DFT results

According to r2SCAN+rVV10, the (10-14) facet of In3Te4 (R-3m, no. 166) (Te-terminated, with In beneath) has a workfunction of 4.84 eV. According to r²SCAN, the (01-12) facet of TaCo3 (R-3m, no. 166) (TaCo-terminated, with 2 Co beneath) has a workfunction of 4.91 eV. At the r²SCAN level, the (10-11) facet of NbMn2 (P6_3/mmc, no. 194) (NbMn-terminated, with Mn beneath) shows a workfunction of 4.14 eV. At the r²SCAN level, the (001) surface of Hf2MnCo (P4/mmm) (ending in Mn over Hf) shows a workfunction of 3.54 eV. At the r²SCAN level, the (10-10) facet of 14H-SiC (terminated by Si2C2 (out of Si5C5), with Si4C4 (out of Si5C5) and Si4C4 beneath) shows a workfunction of 4.84 eV. Experiment gives SiC (phase not stated) a work function of 3.5 eV (effective Richardson value, thermionic emission). At the r²SCAN level, the (001) facet of Eu2Rh5B4 (Fmmm, no. 69) (terminated by 3 Rh, with 2 B beneath) shows a workfunction of 4.27 eV. At the r²SCAN level, the (001) surface of YIrGe2 (Immm) (ending in half a plane of Y over 2 Ge) shows a workfunction of 2.74 eV. According to r²SCAN, the (10-11) facet of VCr3Al2C2 (P3m1, no. 156) (V-terminated, with C beneath) has a workfunction of 4.07 eV.